DFT results

## Ba3ZnB5O10(PO4) (BZBP) in Pmn21, (100) slab
r2SCAN results
remark: perhaps lowered by a distortion
surface energy: 0.87 J/m2